DFT results

Task: estimate the PET-MAD-S 1.6 (machine-learned potential) result for CdZnSeTe [R3m, no. 160] (+0.5% uniaxial strain along [1-100]).
Answer: softest optical mode frequency at q = 0 (negative if unstable) 39.17 cm^-1

Q: What does SevenNet-0 (machine-learned potential) give for Pb2TiSnO6 [Pmm2, no. 25]?
A: The softest optical mode frequency at q = 0 (negative if unstable) is -27.09 cm^-1.

Task: estimate the PBE+D3(BJ) result for Si2CGe [P-4m2, no. 115] (+2% biaxial strain in the (001) plane).
Answer: softest optical mode frequency at q = 0 (negative if unstable) 148.1 cm^-1

Task: estimate the Stillinger-Weber (force field) result for wurtzite cadmium(II) telluride (-0.8% biaxial strain in the (0001) plane).
Answer: softest optical mode frequency at q = 0 (negative if unstable) 47.66 cm^-1

Task: estimate the GGA-PBE result for 2H-AuAlO2 [P63/mmc].
Answer: softest optical mode frequency at q = 0 (negative if unstable) 56.75 cm^-1

Q: What does PET-OMat-S (machine-learned potential) give for HfVSi8C10 [Cm, no. 8]?
A: The softest optical mode frequency at q = 0 (negative if unstable) is 118.4 cm^-1.

Task: estimate the rev-vdW-DF2 result for B2NP [P-6m2, no. 187].
Answer: softest optical mode frequency at q = 0 (negative if unstable) -207.8 cm^-1

Task: estimate the SevenNet-l3i5 (machine-learned potential) result for Ti2NbCP2 [P3m1, no. 156].
Answer: softest optical mode frequency at q = 0 (negative if unstable) 102.7 cm^-1